Calculated properties

Within r2SCAN+rVV10, monoclinic Cs3Bi3Te2SSe3 (Cm, no. 8) is found to have an enthalpy of formation of -0.86 eV/atom.

Within PET-OMAD-S (machine-learned potential), orthorhombic ordered SnS1.5Se0.5 (Imm2, no. 44) is found to have an enthalpy of formation of -0.41 eV/atom.

Within r2SCAN, trigonal ordered Mg0.125Zn0.875S0.625Se0.375 (P3m1, no. 156) is found to have an a-axis lattice constant of 3.900 Å, a cell length c of 25.63 Å, a theoretical density of 4.323 g/cc and a mean nearest-neighbor separation of 2.367 Å.

Within PET-MAD-S 1.6 (machine-learned potential), tetragonal cesium cadmium arsenide (CsCdAs) (P4/nmm, no. 129) is found to have a V/N of 31.9 Å³ per atom.

TiRu2IrAl2 (Cmmm) was studied in optB86b-vdW, where its N(E) within ~0.2 eV of E_F equals 0.373 states/eV per atom.

Ga5AlP4As2 (P3m1) (+1% uniaxial strain along [11-20]) was studied in PET-OMat-S (machine-learned potential), where its frequency of the lowest Γ-point optical mode (negative values denote imaginary frequencies) equals 39.93 cm^-1.

orthorhombic TaTiCN (Pmn2_1, no. 31) was studied in PBEsol+DMFT, where its largest local d moment surviving at long times in the paramagnet equals 0.060 μB, its maximum instantaneous local moment of a d shell equals 1.499 μB and its quasiparticle mass enhancement factor m*/m_b equals 1.082.

orthorhombic Al3P2As (C222, no. 21) (pressurized to 1.5 GPa) was studied in PBEsol, where its frequency of the lowest Γ-point optical mode (negative values denote imaginary frequencies) equals 97.54 cm^-1, its mean κ_lat (T = 300 K) equals 36.56 W m⁻¹ K⁻¹ and its average lattice thermal conductivity of the isotopically pure crystal at 300 K equals 36.56 W m⁻¹ K⁻¹.